Simulation summary

CuBiOTe (#129), N-for-O substitution, 1 out of 8
functional: PBE
substitution energy: 2.7 eV

ordered Zr₀.₅Ti₀.₅N (#10), O-for-N substitution (next to 2 Ti and 4 Zr), 1 out of 16
functional: SevenNet-l3i5 (machine-learned potential)
substitution energy: -1.4 eV

MoAlSi (#153), Zn-for-Al substitution, 1 out of 9
functional: MS2
remark: doubtful: it includes the strain energy of another functional's geometry
substitution energy: 1.0 eV

TaSbO5 (Pm), F substituting for O (next to 2 Sb), 1 in 20
functional: revPBE
remark: doubtful: it includes the strain energy of another functional's geometry
substitution energy: -1.8 eV

CdAl2S4 (I41/amd), Cl substituting for S, 1 in 16
functional: MACE-MPA-0 (machine-learned potential)
substitution energy: -0.2 eV

Ga₄Al₂P₃As₃ (#156), Ge-for-P substitution (site 3 of 3), 1 out of 9
functional: PBEsol+D3(BJ)
substitution energy: 1.6 eV

ordered Sn₀.₅Ge₀.₅O₂ (#31), Bi-for-Ge substitution, 1 out of 4
functional: PBEsol
remark: doubtful: it includes the strain energy of another functional's geometry
substitution energy: 2.8 eV

Cd2SbTaAs4 (Pmm2), Si substituting for As (next to 2 Cd and 2 Sb), 1 in 16
functional: PBEsol
substitution energy: 0.5 eV

TiSnSe₄ (#10), Ga-for-Sn substitution, 1 out of 4
functional: PET-OMat-S (machine-learned potential)
remark: doubtful: it includes the strain energy of another functional's geometry
substitution energy: 0.2 eV

ordered Sn₀.₃₇₅Si₀.₆₂₅ (#1), Sb-for-Si substitution (site 4 of 5), 1 out of 20
functional: PBEsol
substitution energy: 0.3 eV

Ga₃PAs₂ (#8), Ge-for-P substitution, 1 out of 6
functional: PBE
substitution energy: 1.4 eV

Pa₃Sb₄ (#220), Hf-for-Pa substitution, 1 out of 12
functional: r2SCAN
substitution energy: 0.7 eV

InScGa₂O₆ (#146), Al-for-Sc substitution, 1 out of 4
functional: MACE-MPA-0 (machine-learned potential)
substitution energy: 1.5 eV

PtSSe (C2/m), Br substituting for S, 1 in 12
functional: SevenNet-0 (machine-learned potential)
remark: doubtful: it includes the strain energy of another functional's geometry
substitution energy: 0.1 eV

Au₂InGa₂ (#194), Cd-for-In substitution, 1 out of 6
functional: r2SCAN
substitution energy: 0.2 eV

Li₂CdPb (#225), Au-for-Cd substitution, 1 out of 8
functional: PBE
remark: doubtful: it includes the strain energy of another functional's geometry
substitution energy: -0.3 eV

hexagonal chromium disilicide, P-for-Si substitution, 1 out of 18
functional: SevenNet-0+D3(BJ) (machine-learned potential)
substitution energy: 0.0 eV

thortveitite-type scandium pyrosilicate, Sn-for-Sc substitution, 1 out of 10
functional: r2SCAN
remark: doubtful: it includes the strain energy of another functional's geometry
substitution energy: 7.1 eV

Ge₂SiN₄ (#160), In-for-Si substitution (6-fold site), 1 out of 4
functional: LDA
remark: doubtful: it includes the strain energy of another functional's geometry
substitution energy: 5.7 eV

NbMoS₂Se₂ (#187), Sb-for-Mo substitution, 1 out of 4
functional: TPSS
remark: doubtful: it includes the strain energy of another functional's geometry
substitution energy: 4.2 eV

CuPt-ordered InAlP2 (R3m), Sn substituting for In, 1 in 7
functional: LDA
substitution energy: 1.1 eV

Zn₅In (#155), Al-for-Zn substitution (9-fold site), 1 out of 20
functional: MACE-MPA-0 (machine-learned potential)
substitution energy: 0.2 eV

TaRuSb (#216), W-for-Ta substitution, 1 out of 8
functional: r2SCAN
remark: doubtful: it includes the strain energy of another functional's geometry
substitution energy: 2.1 eV

YSi2NbO8 (I-4), F substituting for O (site 1 of 2), 1 in 16
functional: PBEsol
substitution energy: 0.4 eV